DFT results

Mn-for-Al substitution at the Σ5 (210)[001] symmetric tilt grain boundary in RuAl of CsCl type, 1 solute atom per 1.19 nm² / RPBE (remark: not checked against measurements) / segregation energy from a substitutional site in bulk RuAl (negative if bound) (most stable site) -0.01 eV